Computed values

Within transition-state theory on r2SCAN+rVV10, the reaction HfCp(NMe2)3 → C11H22HfN3* + H* (by C-H scission; HfCp(NMe2)3 = (cyclopentadienyl)tris(dimethylamido)hafnium) at a full inhibitor layer of hexanethiol (bound by HexSH → C6H13S* + ½ H2; 6.1 per nm²), less one molecule per cell, on bare Cu(111) slab (1.48 nm² cell, gas at 10 Pa) (remark: not checked against measurements; a lower path may exist; a surface atom is drawn up, over an unknown barrier; from a constrained structure, not a true saddle; with estimated vibrations) is found to have an Ea(from adsorbed state, 250 °C) in the Arrhenius rate law of 4.23 eV, a base-10 logarithm of the Arrhenius A factor for reaction from the adsorbed precursor state in s⁻¹ at 250 °C of 12.7, a log10(k/s⁻¹) from the adsorbed state at 250 °C of -28.0 and a log10 of the reactive sticking coefficient at 250 °C of -42.4.
The reaction [C2H3O2]* + Hf(MeCp)2Me2 → Me* + [C2H3O2]Hf(MeCp)2Me* (Hf(MeCp)2Me2 = dimethylbis(methylcyclopentadienyl)hafnium) at a full inhibitor layer of acetic acid (bound by AcOH + OH* → C2H3O2* + H2O; 6.7 per nm²) on amorphous HfO2 surface with an OH density of 6.7 nm⁻² (1.19 nm² cell, gas at 10 Pa) was studied in transition-state theory on ωB97M-V//r2SCAN+rVV10 (remark: not checked against measurements; from a constrained structure, not a true saddle; one patch of a glass that a learned potential made; with estimated vibrations), where its Ea(from adsorbed state, 250 °C) in the Arrhenius rate law equals 1.98 eV, its log10(k/s⁻¹) from the adsorbed state at 250 °C equals -7.8 and its log10(r_fwd / s⁻¹) per site at 250 °C, reverse reaction neglected equals -13.5.